First-principles data

| formula | system | functional | remark | reactant adsorption energy (negative if bound) [eV] | energy of reaction ΔE<sub>r</sub> (reactants and products both separated) [eV] | final-state energy with the by-product desorbed, referenced to the isolated reactants (best site found) [eV] | reaction energy ΔE from non-interacting reactants to adsorbed products, desorption not included [eV] |
|---|---|---|---|---|---|---|---|
| α-cristobalite SiO2(101) with 4.9 single silanols per nm² | reaction O-SiH(NMe2)2* + NH3 → O-Si(NH2)(NMe2)2* + H2 (co-reactant's ligand exchange; following O-H* + SiH(NMe2)3 → O-SiH(NMe2)2* + HNMe2; the grafted Si is bonded to one O of the surface), 1.63 nm² cell | rev-vdW-DF2//r²SCAN+rVV10 | not checked against measurements | -0.62 | -0.57 | -0.68 | -0.08 |